Calculated properties

Within harmonic transition-state theory on optB88-vdW//rev-vdW-DF2, dissociation of adsorbed HF into F* and H* on Mo(110) at a F precoverage of 7.1 nm⁻² (surface cell area 1.12 nm²) (remark: the same calculation in rev-vdW-DF2 missed its lab check on clean surfaces' barriers; the layer rearranges into a higher form than its reference, and a lower one may exist) is found to have a log10 of the reverse rate coefficient in s⁻¹ per surface site at 300 °C, for unit coverages of the reacting species of -1.0.